* monolayer SnS on Al(111): r2SCAN+rVV10 work per unit area to rigidly separate the interface 0.542 J m-2, monolayer–substrate separation 3.03 Å, WF of the contact 4.13 eV, vacuum level (VL) shift due to the added sheet -0.142 eV